InAlP2 in the P-4m2 structure with 6.25% substitution of Al by Be (6.8×10²⁰ cm⁻³), ordered alloy supercell, periodic charge-neutral doping, pristine r2SCAN lattice constants, SOC not included by r2SCAN (remark: the same calculation in HSE06 missed its lab check) → optical effective mass of the holes 0.675 m_e, unscreened plasma energy 1.18 eV
BP (F-43m) with Ge on 6.25% of the P sites (2.7×10²¹ cm⁻³), periodic array of neutral dopants, at the undoped r2SCAN lattice, no spin-orbit coupling by r2SCAN (remark: the same calculation in HSE06 missed its lab check) → optical effective mass of the holes 0.457 m_e, unscreened plasma energy 2.84 eV
2H-MoS2:Sb (P63/mmc, [Sb] = 3.7×10²⁰ cm⁻³, 1% of S sites), bulk layered compound, periodic impurities in the neutral charge state, lattice vectors from r2SCAN+rVV10 before doping, SOC off by r²SCAN on r²SCAN+rVV10 geometries (remark: the same calculation in HSE06 missed its lab check) → optical effective mass of the holes 0.851 m_e, unscreened plasma energy 0.773 eV
2H-WSe2 (P63/mmc) with Sb on 1% of the Se sites (3.2×10²⁰ cm⁻³), bulk layered crystal, periodic array of neutral dopants, at the undoped r2SCAN+rVV10 lattice, no spin-orbit coupling by TASK on r²SCAN+rVV10 geometries (remark: the same calculation in HSE06 missed its lab check; the sampled k-points may miss some valleys) → optical effective mass of the holes 0.864 m_e, unscreened plasma energy 0.717 eV
BAs (F-43m) with 3.12% of the B atoms replaced by Zn (1.1×10²¹ cm⁻³), periodic neutral impurities, r2SCAN lattice of the undoped host, spin-orbit coupling neglected by r2SCAN (remark: the same calculation in HSE06 missed its lab check) → optical effective mass of the holes 0.364 m_e, unscreened plasma energy 2.08 eV